orthorhombic CoGe2Tm (Cmcm) by r²SCAN -> electrons per atom (filled shells, Ge 4p) 2.9, band centre from the Fermi level (filled shells, Ge 4p) -3.68 eV
orthorhombic C2Fe2La (Fddd) by r²SCAN -> states at the Fermi level 0.41 per eV per atom
orthorhombic GeS2Se2Sr2 (Ama2) by r2SCAN+rVV10 -> electron density of states mass 0.54 m_e, effective density of conduction states at 300 K 1e+19 per cm³, distance to the next conduction band 0.61 eV, hole mass 1.6 m_e, hole density of states mass 3.2 m_e, effective density of valence states at 300 K 1.5e+20 per cm³
orthorhombic Co3Fe (Immm) by r²SCAN -> nearest neighbours (Fe–Co) 2.42 Å, nearest neighbours (Co–Co) 2.43 Å
YPtSn3 (I4mm) by r²SCAN -> mean Bader basin volume (Y) 19.9 Å³, mean Bader basin volume (Pt) 27.5 Å³, mean Bader basin volume (Sn) 26.5 Å³
tetragonal B4BaRh4 (P42/n) by r²SCAN -> formation energy -0.5 eV/atom
rhombohedral GaMn2Pd4Sn (R-3m) by r²SCAN -> nearest neighbours (Pd–Ga) 2.60 Å, nearest neighbours (Mn–Pd) 2.64 Å, nearest neighbours (Pd–Sn) 2.76 Å
hexagonal GaS2Sc (P63/mmc) by r2SCAN + SOC -> r2SCAN gap with the coupling 0.61 eV
YTaSi (I4/mmm) by r²SCAN -> calculated band gap 0.0 eV
monoclinic C10H6Ag2N10O6 (C2/c) by r2SCAN+rVV10 -> elastic constant (C11) 50.9 GPa, elastic constant (C12) 25.1 GPa, elastic constant (C13) 16.2 GPa, elastic constant (C22) 39.3 GPa, elastic constant (C23) 21.5 GPa, elastic constant (C33) 30.6 GPa
rhombohedral NaO12S3ScZn (R3c) by HSE -> calculated band gap 6.5 eV
orthorhombic Ga2HfRh (Cmcm) by r²SCAN -> states at the Fermi level per eV per atom of its element (Hf 5d) 0.70, states at the Fermi level per eV per atom of its element (Rh 4d) 0.39, states at the Fermi level per eV per atom of its element (Ga 4s) 0.016, states at the Fermi level per eV per atom of its element (Ga 4p) 0.18
tetragonal MoV2 (I4/mmm) by r²SCAN -> field gradient Vzz (V) -0.22 ×10²¹ V/m², field gradient's asymmetry (V) 0.00, quadrupole coupling size (V) 0.272 MHz, highest NQR line (V) 0.058 MHz, field gradient Vzz (Mo) -0.64 ×10²¹ V/m², field gradient's asymmetry (Mo) 0.00
Ca2YAl (P4mm) by r²SCAN -> mean Bader charge (Ca) 1.08 e, mean Bader charge (Y) 0.07 e, mean Bader charge (Al) -2.23 e
HfZrAl6 (I4mm) by r²SCAN -> reflectance (450 nm) 57 %, reflectance (550 nm) 58 %, reflectance (633 nm) 60 %, reflectance (650 nm) 60 %
rhombohedral GaPd4Sc2Sn (R-3m) by r²SCAN -> volume 17 Å³/atom
WCrNiIr (Pmmm) by r²SCAN -> reflectance (450 nm) 64 %, reflectance (550 nm) 64 %, reflectance (633 nm) 64 %, reflectance (650 nm) 64 %
tetragonal NiZnZr4 (I422) by r²SCAN -> states at the Fermi level 1.14 per eV per atom
trigonal I7TeZr3 (P3m1) by r2SCAN+rVV10 shifted to the HSE06 gap -> refractive index at long wavelengths 2.63, electronic permittivity 6.92, refractive index at 589 nm 2.83, birefringence at long wavelengths 0.210, birefringence at 589 nm 0.975, onset of direct absorption at 1 per μm 1.60 eV
tetragonal AlAt4Cu (I-4) by r2SCAN+rVV10 shifted to the HSE06 gap -> calculated onset above band gap 0.04 eV, onset of direct absorption at 10 per μm 3.38 eV, direct absorption at 589 nm 0.00 per μm, efficiency of an ideal solar cell 0.5 μm thick by direct absorption 9.4 %
trigonal CMoV (P3m1) by r²SCAN -> unscreened plasma energy of free electrons 5.24 eV, least unscreened plasma energy over polarisations 4.96 eV, lowest plasmon 11.08 eV, sunlight absorbed by an opaque piece 41 %, daylight through a 10 nm film 18 %, width of hyperbolic range 0.00 eV
monoclinic Ca2F7Sr (Cm) by r²SCAN -> other spins edge below the valence band top 0.02 eV, other spins edge above the conduction band bottom 6.83 eV
Ti2TaAu (P4/mmm) by r²SCAN -> absorption of a small sphere in water (400 to 700 nm) 15 μm²/μm³, absorption of a small sphere in water (700 to 1350 nm) 5.0 μm²/μm³
monoclinic FeKO4P (P21/c) by HSE -> sizes of the largest moments within atomic spheres (Fe) 3.39 μB
orthorhombic Fe13Pt3 (Amm2) by r²SCAN -> elastic constant (C44) 28.4 GPa, elastic constant (C55) 106 GPa, elastic constant (C66) 105 GPa
Co2AuSi4 (R-3m) by r²SCAN -> interband ε2 (3 eV) 11, interband ε2 (5 eV) 12
trigonal O8PuRb3V2 (P-3m1) by r2SCAN+U -> mean Bader charge (Rb) 0.87 e, mean Bader charge (Pu) 2.21 e, mean Bader charge (V) 2.25 e, mean Bader charge (O) -1.16 e
rhombohedral Cs3I8Mn2 (R-3m) by r2SCAN+U+rVV10 -> nearest neighbours (Mn–I) 2.65 Å, nearest neighbours (Cs–I) 3.68 Å
monoclinic Ag3F8Zn2 (C2/m) by r²SCAN -> field gradient Vzz (Zn) 3.72 ×10²¹ V/m², field gradient's asymmetry (Zn) 0.00, quadrupole coupling size (Zn) 11.0 MHz, highest NQR line (Zn) 3.29 MHz
Pd3Au3Al2 (P-62m) by r²SCAN -> states at the Fermi level 0.41 per eV per atom
monoclinic Br8CsCu2Mo (C2/m) by r²SCAN -> Curie temperature 198 K, mean field temperature 324 K, Curie Weiss temperature -106 K, magnon bandwidth 200 meV
monoclinic AlBaF6Li (P21/c) by r²SCAN -> nearest neighbours (Al–F) 1.77 Å, nearest neighbours (Li–F) 1.82 Å, nearest neighbours (Ba–F) 2.62 Å